| Crystal | Case | Theory | Remark | Metastable ε(+/0) − E_v [eV] | Metastable E_c − ε(+/0) [eV] |
|---|---|---|---|---|---|
| baddeleyite-type hafnium oxide | defect pair of a barium dopant on a hafnium site and a niobium dopant on a hafnium site | hybrid DFT (HSE06) | the host may rearrange around Ba_Hf–Nb_Hf(+1) | 1.44 | 4.25 |